Calculated properties

According to ωB97M-V/SMD//B3LYP-D4, rupture of the silicon–oxygen bond of the low-k organosilicate model compound Si(CH₃)₃-OSiH₃ by the combined action of H₃PO₄ and H₃O⁺ in an aqueous medium (3 more waters included explicitly, 1 mol dm⁻³ etchant with its components already associated, proceeds directly with no adduct) (remark: this method missed its lab check) has a common logarithm of the transition-state theory (TST) rate per bond per second with 1 molar pre-associated etchant at 25 °C of -3.4.
According to ωB97M-V/C-PCM//B3LYP-D4, the aqueous Al(OH)₂(H₂O)-NHAl(OH)₂(H₂O) + HF₂⁻ reaction (Al–N cleavage, AlN cluster model) (with 3 extra explicit water molecules and 1 M etchant, route where the new group first attaches to the metal) (remark: this method missed its lab check; the change with temperature is unreliable; the metal has fewer neighbors than in many solids, so may react far more easily than its film; the metal may hold too few waters; ωB97M-V's barriers on metals are below measured ones; forms with a further bridge, which can be much lower, were left out) has a log10 of the reaction rate per bond in 1/s from the Eyring equation at 80 °C with 1 M etchant of 8.0.
At the PBE0-D3(BJ)/SMD//B3LYP-D4 level, Si-H oxidation of SiH(OH)₂-H by H₂O₂(aq) (3 additional explicit water molecules, 1 M etchant, single-step oxidation) (remark: this method missed its lab check; the change with temperature is unreliable) shows a log10 of the reaction rate per bond in 1/s from the Eyring equation at 80 °C with 1 M etchant of -4.5.
According to ωB97M-V/C-PCM//B3LYP-D4, Si–Si scission by aqueous HF/H₃O⁺ in SiH(OH)₂-SiH₃ (Si cluster model) (3 extra explicit H2O, [preassociated etchant] = 1 M, associative mechanism) (remark: this method missed its lab check; the change with temperature is unreliable) has a common logarithm of the transition-state theory (TST) rate per bond per second with 1 molar pre-associated etchant at 80 °C of -7.0.
At the ωB97M-V/C-PCM//B3LYP-D4 level, the oxidation by H₂O₂(aq) combined with H₃O⁺ of the indium-arsenic bond in the In(OH)₂(H₂O)-AsH₂ cluster used to model InAs (3 more explicit waters, c(etchant) = 1 mol/L, etchant preassembled, oxidation in multiple steps) (remark: this method missed its lab check; the change with temperature is unreliable; B3LYP-D4 and ωB97M-V disagree, so the saddle may be misplaced; probably too high, as this functional overestimates saddles with a long O-O bond; the metal has fewer neighbors than in many solids, so may react far more easily than its film; the metal may hold too few waters; ωB97M-V's barriers on metals are below measured ones) shows a common logarithm of the transition-state theory (TST) rate per bond per second with 1 molar pre-associated etchant at 80 °C of -3.5.
At the r2SCAN-D4/SMD//B3LYP-D4 level, the aqueous-phase F⁻ attack that cleaves the Si–N bond of the SiN_x model cluster Si(OH)₃-NHSiH₃ (1 M etchant, 4 more waters treated explicitly, associative channel) (remark: this method missed its lab check; the change with temperature is unreliable; ωB97M-V's Si-N barriers are far below those from measured etch rates) shows a log10 of the reaction rate per bond in 1/s from the Eyring equation at 80 °C with 1 M etchant of 4.7.
According to LC-ωPBE-D3(BJ)/SMD//B3LYP-D4, Si-N bond breaking in silicon oxynitride (modeled by the cluster Si(OSiH₃)₃-NHSiH₃) by H2O with assistance from NH₃ in aqueous solution (1 M etchant, 3 more waters treated explicitly, associative channel) (remark: this method missed its lab check; the change with temperature is unreliable; ωB97M-V's Si-N barriers are far below those from measured etch rates) has a log10 of the reaction rate per bond in 1/s from the Eyring equation at 80 °C with 1 M etchant of 2.8.
According to r2SCAN-D4/SMD//B3LYP-D4, breaking of the Si-B bond in SiF₃-BH₃⁻ by HF₂⁻ in aqueous solution, with the anion as a cluster model of boron-doped silicon (1 M etchant, 3 more waters treated explicitly, associative channel) (remark: this method missed its lab check; the change with temperature is unreliable; continuum solvation is poor at so high a charge) has a log10 of the reaction rate per bond in 1/s from the Eyring equation at 80 °C with 1 M etchant of -1.7.
According to PBE0-D3(BJ)/SMD//B3LYP-D4, hydrolytic Zr–N bond cleavage with H₃O⁺ in acidic aqueous solution (oxidised zirconium nitride surface modelled as a ZrF₃-NHZr(OH)₃ cluster) (3 additional explicit water molecules, 1 M etchant, hydrolysis) (remark: this method missed its lab check; the change with temperature is unreliable; the metal has fewer neighbors than in many solids, so may react far more easily than its film; the metal may hold too few waters; ωB97M-V's barriers on metals are below measured ones; forms with a further bridge, which can be much lower, were left out) has a log10 of the reaction rate per bond in 1/s from the Eyring equation at 80 °C with 1 M etchant of 4.0 and a log10 of the reaction rate per bond in 1/s from the Eyring equation at 160 °C with 1 M etchant of 5.7.
At the PBE0-D3(BJ)/SMD//B3LYP-D4 level, the aqueous cleavage of the Si-N bond of Si(NH2)2(OH)-NHSiH3 (a cluster model of silicon nitride) by F⁻ (no further explicit waters, etchant at 1 mol/L, associative path) (remark: this method missed its lab check; the change with temperature is unreliable; with so few waters the barrier may be far off; ωB97M-V's Si-N barriers are far below those from measured etch rates) shows a log10 of the reaction rate per bond in 1/s from the Eyring equation at 80 °C with 1 M etchant of 2.1.
According to r2SCAN-D4/SMD//B3LYP-D4, the cleavage by H₃PO₄ jointly with H₃O⁺ in water of the Si-O bond linking Si(CH₃)₃ and OSi(OH)₃ in a cluster model of a silylated oxide or low-k film (3 more waters included explicitly, 1 mol dm⁻³ etchant with its components already associated, proceeds directly with no adduct) (remark: this method missed its lab check; the change with temperature is unreliable) has a common logarithm of the transition-state theory (TST) rate per bond per second with 1 molar pre-associated etchant at 80 °C of -5.0 and a common logarithm of the transition-state theory (TST) rate per bond per second with 1 molar pre-associated etchant at 160 °C of -3.6.
At the PBE0-D3(BJ)/SMD//B3LYP-D4 level, the aqueous hydrolysis of the silicon model compound Si(SiH₃)(OH)₂-SiH₃ at the Si-Si bond (no explicit water beyond the model, etchant concentration 1 mol·L⁻¹, direct mechanism, no adduct formed) (remark: this method missed its lab check; the change with temperature is unreliable) shows a log10 of the per-bond transition state theory rate in s⁻¹ at 80 °C in pure H2O of -8.3 and a log10 of the per-bond transition state theory rate in s⁻¹ at 160 °C in pure H2O of -5.2.